DFT results

orthorhombic Na2AgSb (Cmcm, orthorhombic), temperature: 300 by r²SCAN+rVV10 -> largest principal value of the r2SCAN BTE lattice thermal conductivity tensor at 300 K 1.87 W/m·K, isotopically pure average lattice thermal conductivity at 300 K (r2SCAN, BTE) 1.40 W/m·K, τ_4ph⁻¹/τ_tot⁻¹ for heat-carrying modes (r2SCAN-BTE, T = 300 K) 13.3 %, r2SCAN BTE mean free path Λ50 at 50% thermal conductivity accumulation at 300 K 19.6 nm, BTE-calculated LTC along the a axis at 300 K using r2SCAN 1.13 W/m·K, κph(300 K) parallel to b from the Peierls–Boltzmann equation at the r²SCAN level 1.20 W/m·K